DFT results

Compound  Space group  Method  Electronic density of states at the Fermi level N(E_F) [per eV per atom]
Sc6AsS4  Cmcm  r2SCAN  0.63
Sc2Au8Zn  Immm  r2SCAN  0.36
HfTiRu2  P4/mmm  r2SCAN  0.19
MoNi9In2  P4/mmm  r2SCAN  0.34